* Hf4InC2As (space group P-6m2), neutral C-on-As antisite, 32-atom cell: r2SCAN average outward breathing displacement of the defect's nearest neighbours -0.194 Å, maximum atomic displacement in the host lattice 0.197 Å
* Zr₆C₅O (space group C2/m), Va_C⁰ defect (site 2 of 3), cell size N_atoms = 36: r2SCAN average outward breathing displacement of the defect's nearest neighbours 0.096 Å, maximum atomic displacement in the host lattice 0.117 Å
* nickel manganite (NiMn₂O₄) (space group Imma), Va_O⁰ defect (next to 3 Mn and 1 Ni), cell size N_atoms = 28: r2SCAN average outward breathing displacement of the defect's nearest neighbours 0.118 Å, maximum atomic displacement in the host lattice 0.271 Å
* La₂Pt₃Sn (space group P6₃/mmc), Pt_Sn⁰ defect, cell size N_atoms = 36: r2SCAN average outward breathing displacement of the defect's nearest neighbours -0.018 Å, maximum atomic displacement in the host lattice 0.144 Å
* YRuP (space group P6̄2m), Va_P⁰ defect (next to 3 Ru and 6 Y), cell size N_atoms = 27: r2SCAN average outward breathing displacement of the defect's nearest neighbours 0.008 Å, maximum atomic displacement in the host lattice 0.181 Å
* RhAl6Ge2 (space group P31m), neutral Rh-on-Ge antisite, 54-atom cell: r2SCAN average outward breathing displacement of the defect's nearest neighbours -0.211 Å, maximum atomic displacement in the host lattice 0.379 Å
* MnPt₄Ni₅ (space group P4/m), Va_Pt⁰ defect, cell size N_atoms = 30: PBEsol average outward breathing displacement of the defect's nearest neighbours -0.048 Å, maximum atomic displacement in the host lattice 0.064 Å
* Nb₁₃Au₃ (space group Amm2), Va_Au⁰ defect (next to 3 Au and 11 Nb), cell size N_atoms = 32: r2SCAN average outward breathing displacement of the defect's nearest neighbours -0.040 Å, maximum atomic displacement in the host lattice 0.128 Å
* La₂TeH₄ (space group R3̄m), Va_Te⁰ defect, cell size N_atoms = 49: r2SCAN average outward breathing displacement of the defect's nearest neighbours -0.027 Å, maximum atomic displacement in the host lattice 0.096 Å
* Pb₃Sn₃S₄Se₂ (space group P3m1), Va_Pb⁰ defect (site 1 of 3), cell size N_atoms = 36: r2SCAN average outward breathing displacement of the defect's nearest neighbours 0.165 Å
* Na₂LiRhH₆ (space group P3̄m1), Va_Li⁰ defect, cell size N_atoms = 60: r2SCAN average outward breathing displacement of the defect's nearest neighbours -0.080 Å, maximum atomic displacement in the host lattice 0.105 Å
* bismuth phosphide (BiP) (space group P2/m), Va_Bi⁰ defect, cell size N_atoms = 32: r2SCAN (remark: doubtful: the result may have an error that comes from the set-up or the analysis) average outward breathing displacement of the defect's nearest neighbours 0.034 Å
* Ir₂Rh₃ (space group P1̄), Va_Rh⁰ defect (site 1 of 3), cell size N_atoms = 30: r2SCAN average outward breathing displacement of the defect's nearest neighbours -0.030 Å, maximum atomic displacement in the host lattice 0.054 Å
* Zr₂Ru₃PdSi₃ (space group Amm2), Va_Ru⁰ defect (site 2 of 2), cell size N_atoms = 36: r2SCAN average outward breathing displacement of the defect's nearest neighbours -0.013 Å, maximum atomic displacement in the host lattice 0.090 Å
* ZrTa₃C₄ (space group I4/mmm), Zr_Ta⁰ defect (site 2 of 2), cell size N_atoms = 40: r2SCAN average outward breathing displacement of the defect's nearest neighbours 0.047 Å, maximum atomic displacement in the host lattice 0.051 Å
* MgRh₄ZnGa₂ (space group P4/mmm), Rh_Zn⁰ defect, cell size N_atoms = 32: r2SCAN average outward breathing displacement of the defect's nearest neighbours 0.018 Å, maximum atomic displacement in the host lattice 0.025 Å
* La₆RuIr₂Rh (space group R3), Ru_Ir⁰ defect (next to 6 La and 1 Ru), cell size N_atoms = 30: r2SCAN average outward breathing displacement of the defect's nearest neighbours -0.028 Å, maximum atomic displacement in the host lattice 0.036 Å
* Au₅Ag₄In₃ (space group Cm), Va_In⁰ defect (next to 3 Ag, 3 Au and 6 In), cell size N_atoms = 36: r2SCAN (remark: doubtful: a label or description may not fit the structure that was computed) average outward breathing displacement of the defect's nearest neighbours -0.121 Å
* Si₂GeSn (space group R3m), Va_Si⁰ defect (next to 4 Ge), cell size N_atoms = 32: r2SCAN average outward breathing displacement of the defect's nearest neighbours 0.012 Å, maximum atomic displacement in the host lattice 0.369 Å
* AgCu4F8 (space group C2/m), neutral F vacancy (site 2 of 3), 26-atom cell: r2SCAN average outward breathing displacement of the defect's nearest neighbours 0.024 Å, maximum atomic displacement in the host lattice 0.624 Å
* Ga₆Ge₅ (space group R3̄c), Va_Ge⁰ defect (6-fold site), cell size N_atoms = 44: r2SCAN average outward breathing displacement of the defect's nearest neighbours -0.182 Å, maximum atomic displacement in the host lattice 0.567 Å
* Hg7ZnSe3Te5 (space group Cm), neutral Hg vacancy (site 2 of 7), 48-atom cell: r2SCAN average outward breathing displacement of the defect's nearest neighbours -0.148 Å, maximum atomic displacement in the host lattice 0.301 Å
* CrHfCN (space group P3m1), Va_Cr⁰ defect (site 3 of 3), cell size N_atoms = 48: r2SCAN average outward breathing displacement of the defect's nearest neighbours 0.083 Å, maximum atomic displacement in the host lattice 0.098 Å
* SnSi₆ (space group C2/m), Va_Si⁰ defect (site 3 of 6), cell size N_atoms = 42: r2SCAN average outward breathing displacement of the defect's nearest neighbours -0.581 Å, maximum atomic displacement in the host lattice 2.186 Å